Formula  Symmetry  System  Method  Remark  Result
monoclinic hafnium(IV) oxide  -  Sc-S pair (Sc$_{\mathrm{Hf}}$–S$_{\mathrm{O}}$)  HSE06 hybrid DFT  S_O–Sc_Hf(+5) may not be converged; the host may rearrange around S_O(+6); S_O(+6) may not be converged; a level of S_O–Sc_Hf may be missing  binding energy (positive if they attract) (S_O(+6) + Sc_Hf(-1) → S_O–Sc_Hf(+5)) 2.05 eV
monoclinic zirconium(IV) oxide  P2$_{1}$/c, monoclinic  F-Y pair (F$_{\mathrm{i}}$–Y$_{\mathrm{Zr}}$)  r2SCAN meta-GGA  Y_Zr–F_i(0) can rearrange into a lower defect; the host may rearrange around Y_Zr–F_i(0); Y_Zr–F_i can rearrange into a lower defect; F_i(+1) can rearrange into a lower defect; F_i can rearrange into a lower defect  binding energy (positive if they attract) (Y_Zr(-1) + F_i(+1) → Y_Zr–F_i(0)) 1.65 eV
wurtzite gallium mononitride  -  Cd-C pair (Cd$_{\mathrm{Ga}}$–C$_{\mathrm{N}}$)  r2SCAN meta-GGA  -  binding energy (positive if they attract) (C_N(+1) + Cd_Ga(+1) → C_N–Cd_Ga(+2)) 1.77 eV; binding energy (positive if they attract) (C_N(0) + Cd_Ga(-1) → C_N–Cd_Ga(-1)) 0.52 eV; binding energy (positive if they attract) (C_N(-1) + Cd_Ga(-1) → C_N–Cd_Ga(-2)) -0.85 eV
c-diindium trioxide  -  Zr-Hf pair (Zr$_{\mathrm{In}}$–Hf$_{\mathrm{In}}$)  HSE06 hybrid DFT  -  binding energy (positive if they attract) (Hf_In(+1) + Zr_In(+1) → Hf_In–Zr_In(+2)) -0.28 eV
ordered Hf$_{0.5}$Zr$_{0.5}$O$_{2}$  Pc, monoclinic  Al-Al pair (Al$_{\mathrm{Zr}}$–Al$_{\mathrm{Zr}}$), ordered alloy phase  PBE0  the host may rearrange around Al_Zr–Al_Zr(0)  binding energy (positive if they attract) (Al_Zr(0) + Al_Zr(0) → Al_Zr–Al_Zr(0)) 1.40 eV
α-quartz silicon(IV) oxide  P3$_{2}$21, trigonal  S-C pair (S$_{\mathrm{O}}$–C$_{\mathrm{Si}}$)  HSE06 hybrid DFT  C_Si–S_O can rearrange into a lower defect  binding energy (positive if they attract) (C_Si(0) + S_O(+1) → C_Si–S_O(+1)) 1.36 eV; binding energy (positive if they attract) (C_Si(0) + S_O(0) → C_Si–S_O(0)) 0.91 eV; binding energy (positive if they attract) (C_Si(0) + S_O(0) + e⁻ → C_Si–S_O(-1)) 1.46 eV
alpha-Al2O3  R-3c  Si on Al's site next to Zr on Al's site  HSE06 hybrid DFT  some electrons of Si_Al–Zr_Al(-4) may be the host's own; some electrons of Si_Al(-3) may be the host's own  binding energy (positive if they attract) (Si_Al(-3) + Zr_Al(-1) → Si_Al–Zr_Al(-4)) 1.92 eV
cuprite red copper oxide  -  Zn-Cl pair (Zn$_{\mathrm{Cu}}$–Cl$_{\mathrm{O}}$)  r2SCAN meta-GGA  the host may rearrange around Cl_O–Zn_Cu(-2); the host may rearrange around Cl_O(-1)  binding energy (positive if they attract) (Cl_O(-1) + Zn_Cu(-1) → Cl_O–Zn_Cu(-2)) 0.66 eV
indium gallium zinc oxide  P2/m, monoclinic  vacancy-Si pair (v$_{\mathrm{Zn}}$–Si$_{\mathrm{Ga}}$), ordered alloy phase  HSE06 hybrid DFT  -  binding energy (positive if they attract) (Fermi level at mid-gap) 0.92 eV; binding energy (positive if they attract) (Fermi level at the conduction band's bottom) 0.92 eV
diamond cubic Si  Fd-3m  In on Si's site next to interstitial Na  HSE06 hybrid DFT  -  binding energy (positive if they attract) (Fermi level at the valence band's top) 0.54 eV; binding energy (positive if they attract) (Fermi level at mid-gap) 0.67 eV; binding energy (positive if they attract) (Fermi level at the conduction band's bottom) 0.67 eV; binding energy (positive if they attract) (between neutral defects) 1.68 eV
beta-gallium sesquioxide  -  Zn-Be pair (Zn$_{\mathrm{Ga}}$–Be$_{\mathrm{Ga}}$)  r2SCAN meta-GGA  -  binding energy (positive if they attract) (Be_Ga(0) + Zn_Ga(0) → Be_Ga–Zn_Ga(0)) 0.28 eV; binding energy (positive if they attract) (Be_Ga(0) + Zn_Ga(-1) → Be_Ga–Zn_Ga(-1)) 0.28 eV; binding energy (positive if they attract) (Be_Ga(-1) + Zn_Ga(-1) → Be_Ga–Zn_Ga(-2)) -0.33 eV